compound  symmetry  system  experimental value  functional  remark  result
O3-KCrS₂  -  -  -  B3LYP  -  calculated band-gap energy 2.78 eV
Mg₅Zn₂O₇  I4/mmm  -2.4% [001] uniaxial strain  -  PBE  -  average transverse strain 0.756 %
Ag₃Cu₂NiSn₂  Amm2  -1.5% biaxial strain parallel to (010)  -  PBEsol  -  density of states within about 0.2 eV of the Fermi energy 0.408 states/eV per atom; strain energy 2.954 meV per atom; average in-plane stress (tensile positive) -1.926 GPa
HfZrO₄  Cmmm  at 4 GPa  -  PBE  -  V/N 12.6 A^3/atom
GaAl2NP2  I-4m2  on the lattice of InAl2NP2  -  PBE  -  avg. NN distance r_NN 2.238 angstrom; avg. NN distance at the Ga site (4 neighbors) 2.385 angstrom
8H-ZnS  -  -0.5% biaxial strain parallel to (10-10)  unstrained ZnS (phase not stated): electron mass 0.27 m_e (300 K, zincblende and wurtzite not distinguished)  LDA  -  average electron effective mass 0.15 m_e
NaGdGa₆  P4/mmm  -  -  r²SCAN+D3(BJ)  -  V/N 18.5 A^3/atom
Ba₂LaAg₅S₆  C2/m  -  -  MS2  -  average electron effective mass 0.57 m_e
CdZn₅S₆  P3m1  +1% biaxial strain parallel to (0001)  -  HSE06@PBE  -  calculated lowest direct bandgap 2.532 eV
Fe₅CoSe₆  P-3m1  -  -  PET-OMat-S (machine-learned potential)  without LO-TO splitting  highest optical phonon frequency at Γ 180 cm-1
CsCl-type FeRh  -  -  ordered moment 3.3 μB (CsCl type, for Fe, antiferromagnetic phase, neutron diffraction)  PBE  -  elastic stiffness c12 163.6 GPa; elastic stiffness c44 109.5 GPa; maximum atom-resolved spin moment 3.248 Bohr magnetons
Ti2NbVN4  Pmmm  -  -  PBEsol  -  density of states within about 0.2 eV of the Fermi energy 0.548 states/eV per atom